Simulation summary

[r2SCAN meta-GGA] MgAgIn in I4mm: Ag-4d N(E_F) per eV per Ag atom = 0.051, In-5s N(E_F) per eV per In atom = 0.095, In-5p N(E_F) per eV per In atom = 0.40
[r2SCAN meta-GGA] Nb₆VFe in I4/mmm: Nb 4d electron count per atom (filled states) = 4.3, normalized first moment of the occupied Nb 4d projected density of states about E_F = -1.88 eV, V 3d electron count per atom (filled states) = 3.9, normalized first moment of the occupied V 3d projected density of states about E_F = -1.37 eV, Fe 3d electron count per atom (filled states) = 6.7, normalized first moment of the occupied Fe 3d projected density of states about E_F = -2.07 eV
[r2SCAN meta-GGA] Zr₂Ni₃Zn in P6₃/mmc: imaginary part of the interband dielectric function at 0.5 eV = 76, imaginary part of the interband dielectric function at 0.75 eV = 56, imaginary part of the interband dielectric function at 1 eV = 64, imaginary part of the interband dielectric function at 1.25 eV = 49, imaginary part of the interband dielectric function at 1.5 eV = 35, imaginary part of the interband dielectric function at 2 eV = 30
[HSE06 hybrid DFT] Ba₂ErPuO₆ in C2/m (remark: 4f levels left out): calculated minimum direct band gap = 3.15 eV